At the r2SCAN on r2SCAN+rVV10 geometries level, a surface Ga atom (bonded to 3 O, and to C of the adsorbate; 0.1 Å above the adsorbate-free surface's top heavy atom) beside reacted AlMe2Cl (split into CH3AlCl (on Ga and O) and CH3 (on Ga)) on bare β-Ga2O3(010) (coverage 0.73 per nm²) (remark: the surface is metastable, as it has a lower form; other products may be lower) shows a Bader charge of Ga (ground state) of 1.67 e and a Bader charge of Ga (with the core hole, counting its charge) of 2.03 e.

According to r2SCAN on r2SCAN+rVV10 geometries, a surface Ga atom (bonded to 3 As, and to N of the adsorbate; 0.1 Å below the adsorbate-free surface's top heavy atom) beside the adsorbed product of the step NH3 → NH2* + H* (NH3 dissociates at a bond to H) on bare (110) face of GaAs (coverage = 0.74/nm2) (remark: the product may have lower forms) has a Bader charge of Ga (ground state) of 1.02 e and a Bader charge of Ga (with the core hole, counting its charge) of 1.05 e.

At the r2SCAN on r2SCAN+rVV10 geometries level, a surface Ga atom (bonded to 4 N, and to Al of the adsorbate; 1.1 Å below the adsorbate-free surface's top heavy atom) beside reacted AlEt3 (split into C2H5Al (on Ga and N) and 2 × C2H5 (on Ga)) on bare (10-10) face of GaN (coverage = 1.01/nm2) (remark: other products may be lower) shows a Bader charge of Ga (ground state) of 1.55 e and a Bader charge of Ga (with the core hole, counting its charge) of 1.87 e.